First-principles data

crystal; space group; system; theory; remark; substitution energy E_sub [eV]
Pd2Au2Al; I4/mmm, #139; tin atom occupying an aluminum lattice site, substitution level 1/5; HSE; -; 1.43
cubic antiperovskite Ca3GeO; -; arsenic atom occupying an oxygen lattice site, substitution level 1/7; SCAN; doubtful: it includes the strain energy of another functional's geometry; 7.23
ScCo2ZnGe2; P-3m1, #164; aluminum atom occupying a cobalt lattice site, substitution level 1/12; r²SCAN+rVV10; -; 0.88
ε-FeSi; -; copper atom occupying a silicon lattice site, substitution level 1/16; PET-OMat-S (machine-learned potential); -; 2.44
rock-salt GaN; -; platinum atom occupying a gallium lattice site, substitution level 1/27; HSE; doubtful: it includes the strain energy of another functional's geometry; 3.44
K2NiF4-type Sr2RuO4; -; yttrium atom occupying a strontium lattice site, substitution level 1/10; HSE; doubtful: this method may have relaxed the cell to another structure than the given one; -2.22
delta-Al3Ni2; -; antimony atom occupying an aluminum lattice site (6-fold site), substitution level 1/18; r²SCAN+SOC; doubtful; 1.43
RbH2OF; Pnma, #62; chlorine atom occupying a fluorine lattice site, substitution level 1/8; r²SCAN+D3(BJ)-ATM; -; 1.90
CrV2WN4; P-6m2, #187; oxygen atom occupying a nitrogen lattice site (next to 3 V and 3 W), substitution level 1/16; r²SCAN; -; -0.21
Ge4Si3; Cm; In substituting for Ge (site 6 of 8), 1 in 24; r²SCAN+rVV10; doubtful; 0.82
YCuSi; P63/mmc; La substituting for Y, 1 in 8; HSE; -; 0.33
B11 TiAu; -; platinum atom occupying a titanium lattice site, substitution level 1/16; r²SCAN; -; 0.39
Ga7P3Sb4; Cm, #8; cadmium atom occupying a gallium lattice site (site 1 of 7), substitution level 1/21; HSE; doubtful: it includes the strain energy of another functional's geometry; 0.89
In5Ga2Sn4; C2/m, #12; germanium atom occupying a tin lattice site (8-fold site), substitution level 1/12; r²SCAN+SOC; doubtful: it includes the strain energy of another functional's geometry; 0.30
Ti3Sb; Pm-3n; P substituting for Sb, 1 in 8; PET-MAD-S 1.6 (machine-learned potential); -; -0.79
PoSbI; C2/m, #12; silicon atom occupying an antimony lattice site, substitution level 1/12; r²SCAN+D3(BJ); -; 1.32
NaAuO2; P2_1/m, #11; lithium atom occupying a sodium lattice site, substitution level 1/8; GGA-PBEsol; -; 0.09
KNbO3; Pm, #6; hafnium atom occupying a potassium lattice site, substitution level 1/6; GGA-PBEsol; -; -0.09
Co4NiCu; R3, #146; aluminum atom occupying a cobalt lattice site (next to 6 Co, 3 Cu and 3 Ni), substitution level 1/16; BLYP; doubtful: it includes the strain energy of another functional's geometry; -1.12
La3Cu; Pnma; Sr substituting for La (15-fold site), 1 in 24; PET-OMAD-S (machine-learned potential); -; 0.67
SrAg2S2; Fddd, #70; potassium atom occupying a strontium lattice site, substitution level 1/6; r²SCAN; -; 3.20
Hf3Ta2Ga3; P6_3/mcm, #193; silicon atom occupying a gallium lattice site, substitution level 1/12; AM05; doubtful: it includes the strain energy of another functional's geometry; -1.14
Ta5Si3; Fmmm; In substituting for Si (10-fold site), 1 in 12; optB86b-vdW; doubtful: it includes the strain energy of another functional's geometry; 1.95
ordered W0.5Mo0.5Al5; P312, #149; cadmium atom occupying an aluminum lattice site (site 1 of 5), substitution level 1/30; HSE; doubtful: it includes the strain energy of another functional's geometry; 1.45